DFT results

Crystal  Symmetry  Functional  Atomic volume [Å3/atom]
HfCo₂P₂  No. 164  r2SCAN+rVV10  14
Ba₂TiSnO₆  No. 225  DFT-PBEsol  13